Simulation summary

PBE run on Al₂CuRu (110) surface (P4/mmm, tetragonal), 8.7 Å thick layer finished: work function = 4.67 eV
LDA run on Bi₂Sb₂S₃Te₃, substitutional Sn impurity at the Bi site in a sheet, on 1 of 4 sublattice sites (remark: doubtful) finished: work function = 5.27 eV
r2SCAN run on SnTiZrSe₆, substitutional I impurity at the Se site (next to 2 Sn and 1 Ti) in a sheet, 8.33% I substitution (remark: doubtful) finished: work function = 5.45 eV
BLYP run on VTiO₄ (010) surface (Cmmm, orthorhombic), 9.8 Å thick layer finished: work function = 4.94 eV
r2SCAN+SOC run on WVN₂ (100) surface (Imm2, orthorhombic), 7.0 Å thick layer finished: work function = 4.63 eV
r2SCAN run on Si3C2Ge (I-4m2), (100) surface, 9.8 Å film finished: work function = 4.60 eV
PBEsol run on rutile-type iridium dioxide (001) surface, 4.7 Å thick layer finished: work function = 4.77 eV
PBE+D3(BJ) run on lanthanum dicarbide (LaC₂), slab cut parallel to the (001) plane, roughly 13 Å in thickness, outermost C sites occupied by Si finished: work function = 5.06 eV
PBEsol run on NiCoSi₄ (101) surface (P4/mmm, tetragonal), 12.3 Å thick layer finished: work function = 4.94 eV
optB86b-vdW run on iridium monosilicide (IrSi), slab cut parallel to the (100) plane, roughly 8 Å in thickness, outermost Si sites occupied by Cu finished: work function = 5.09 eV
PBEsol run on Ti₂CN (110) surface (P4/mmm, tetragonal), 6.4 Å thick layer finished: work function = 3.57 eV
vdW-DF-C09 run on PdNi, (100) film, about 13 Å thick ({111} on the underlying cubic axes), with Au for the outermost Pd finished: work function = 5.18 eV
PBE run on B2 W₀.₅Mo₀.₅ (110) surface (Pm-3m, cubic), 4.5 Å thick layer finished: work function = 4.46 eV
optB88-vdW run on platinum digermanide (PtGe₂) (Pnnm, orthorhombic), (010) slab, 12.4 Å thick layer finished: work function = 4.70 eV
r2SCAN run on Ni₃Pd, slab cut parallel to the (110) plane, around 8 Å thick, {111} surface in the parent cubic setting, substitutional Au on the outermost Pd sites finished: work function = 5.04 eV
PBEsol run on AuZnGa, (10-10) film, about 12 Å thick (on the ordered crystal's own axes), with Ag for the outermost Au finished: work function = 4.56 eV